Simulation summary

[r2SCAN meta-GGA] TiPtCuGa (F-43m, No. 216): density of states at the Fermi level = 0.30 per eV per atom
[r2SCAN meta-GGA] Sc6Rh2Au (Immm, No. 71): density of states at the Fermi level = 0.83 per eV per atom